DFT results

crystal  case  theory  remark  max. antiparallel local moment (PAW sphere, absolute value) [μB]  largest magnitude among the atomic moments, PAW sphere [μB]
single N$_{2}$ molecule + free-standing graphene with a 6-atom, single-hexagon pore  chemisorbed  HSE06-D3(BJ) on r2SCAN+rVV10 geometries  one such state, which may not be the lowest  0.59  0.59